Calculated properties

Task: estimate the r2SCAN+rVV10 with HSE06 band edges result for P-3m1 Mg3Sb2(0001) on I4/mcm BaTe2(101).
Answer: valence band discontinuity ΔEv (positive if higher in Mg₃Sb₂) 0.15 eV and conduction band discontinuity ΔEc (positive if higher in Mg₃Sb₂) -0.41 eV

Task: estimate the r2SCAN+rVV10 with HSE06 band edges result for an YInO₃ (101̄0)/SrSe (100) heterostructure.
Answer: valence band discontinuity ΔEv (positive if higher in YInO₃) -1.65 eV and conduction band discontinuity ΔEc (positive if higher in YInO₃) -1.02 eV